First-principles data

PtS (space group P42/m, #84), +2% equibiaxial strain in (100), other strain components zero by GGA-PBEsol => average in-plane stress (tensile positive) 6.760 GPa
Pd2Pt2La4As3P (space group C2, #5), biaxially strained by +1% in the (001) plane by GGA-PBEsol => average in-plane stress (tensile positive) 2.382 GPa
GaCuTeS (space group Cc, #9), +2% equibiaxial strain in (001), other strain components zero by GGA-PBEsol => average in-plane stress (tensile positive) 2.711 GPa
CaSb (space group P63/mmc), +4.5% biaxial strain in the (0001) plane, other dimensions held by HSE => average in-plane stress (tensile positive) 3.612 GPa
Sn3MgPbSe2Te3 (space group Amm2, #38), biaxially strained by -0.5% in the (001) plane by r²SCAN => average in-plane stress (tensile positive) -0.645 GPa
Hf2GeSiO8 (space group I-4, #82), +1.5% equibiaxial strain in (001), other strain components zero by r²SCAN => average in-plane stress (tensile positive) 9.141 GPa
Ga3In5Te8 (space group Pm, #6), biaxially strained by +1.5% in the (001) plane by LDA => average in-plane stress (tensile positive) 1.396 GPa
MnN (space group I4/mmm, #139), +2% equibiaxial strain in (001), other strain components zero by LDA => average in-plane stress (tensile positive) 10.74 GPa
rock-salt TbTe, biaxially strained by +2% in the (110) plane by GGA-PBEsol => average in-plane stress (tensile positive) 1.765 GPa
CaPdBN (space group P4/nmm), +3% biaxial strain in the (110) plane, other dimensions held by GGA-PBEsol => average in-plane stress (tensile positive) 8.686 GPa
WTeO6 (space group Cmmm, #65), biaxially strained by +1.6% in the (100) plane by r²SCAN => average in-plane stress (tensile positive) 7.363 GPa
SiGe3N4O2 (space group P1, #1), biaxially strained by +1.5% in the (001) plane by GGA-PBEsol => average in-plane stress (tensile positive) 3.312 GPa